Within PBEsol+D3(BJ), LiAuO2 in Cmcm is found to have an energy of formation of -0.7 eV/atom.
BaCa2SeO6 in No. 148 (biaxial ε∥ = -2%, (0001) plane) was studied in HSE06, where its computed band gap equals 4.8 eV.
hafnium lead carbide MAX phase (biaxial ε∥ = -0.75%, (0001) plane) was studied in r²SCAN, where its lowest optical phonon at the zone centre (negative if imaginary) equals 44.27 cm⁻¹.
Mg4N2BrI in R-3m was studied in PBEsol, where its bulk modulus equals 76 GPa.